{"compound": "GeSiBr", "space_group": "P3̄m1, trigonal", "system": "temperature: 300, bands: hse06, carriers: electrons, doping: 19", "method": "perturbation theory (r²SCAN)", "electronic relative permittivity εel provided to AMSET": 7.3}